Calculated properties

Formula  Case  Method  Remark  Initial-state O 1s binding-energy shift (relative to its element's mean in the defect-free film) [eV]
low-density amorphous InGaZnO4 (5.24 g/cm³)  O atom (neighbours Ga at 1.85 Å (which has 4 O), Zn at 2.10 Å (4 O), In at 2.22 Å (5 O), In at 2.25 Å (5 O)), sample 7, generated by quenching, no defect introduced  r2SCAN meta-GGA  not checked against measurements; a learned potential made the glass  0.17